Computed values

At the r2SCAN+rVV10 level, Pd$_{4}$Sb$_{4}$Sr$_{3}$ (Pmmm, #47) shows a formation energy of -0.91 eV atom⁻¹.